formula	case	functional	remark	Arrhenius activation energy of the reaction from the adsorbed state (250 °C) [eV]	log10 of the rate constant of the reaction from the adsorbed state in s⁻¹ (250 °C)	log10 of the reaction probability per collision (250 °C)
Cu(111) (clean surface)	reaction [C3H4F3S]* + HfCl4 → Cl* + [C3H4F3S]HfCl3 at a full inhibitor layer of CF3C2H4SH (bound by CF3C2H4SH → C3H4SF3* + ½ H2; 6.1 per nm²), lateral cell area 1.48 nm², under 10 Pa of gas	transition-state theory on rev-vdW-DF2//r²SCAN+rVV10	not checked against measurements; a higher saddle may lie on the way; a surface atom is drawn up, over an unknown barrier; an inhibitor lifts off the surface, over an unknown barrier; from a constrained structure, not a true saddle; the products lie above the transition state; with estimated vibrations	2.35	-9.9	-24.6